Crystal & Space group & Theory & Magnetic moment per atom [Bohr magnetons per atom] \\
\hline
Mn2Ra2Sb2O & P63/mmc & r2SCAN+rVV10 & 0.00 \\